Q: What does rev-vdW-DF2//r²SCAN+rVV10 give for the etch step (*Si)3SiH + Cl2(g) → (*Si)2SiHCl + *SiCl (Cl2 breaking the Si-Si back bond) on H-terminated Si(111) with one H per top-layer Si atom (1.15 nm² slab cell) (remark: not checked against measurements)?
A: The binding energy of the reactant on the surface before reaction (negative if bound) is -0.25 eV and the E_rxn at the lowest-energy site found, separated reactants → product is -0.62 eV.

Q: What does HSE06-D3(BJ)//r²SCAN+rVV10 give for the etch step (*O)2SiF2 + Cl2(g) → (*O)SiClF2 + *OCl (Cl2 breaking the Si-O back bond; once the site has reacted with 1 HF) on SiO2 (amorphous, OH surface density 4.1/nm²) (reacting Si: initial d(Si-F) = 1.57, 1.58 Å, d(Si-O) = 1.61, 1.61 Å, 1.61 Å bond broken, 1.45 nm² supercell) (remark: not checked against measurements; one patch of a glass that a learned potential made; one site of one small amorphous model; the surface is metastable, as it has a lower form)?
A: The initial-state adsorption energy Ead (negative for binding) is -0.36 eV, the ΔE (separated reactants → product) is 0.95 eV and the ΔEr for the best of the sites examined (separated reactants to product) is 0.79 eV.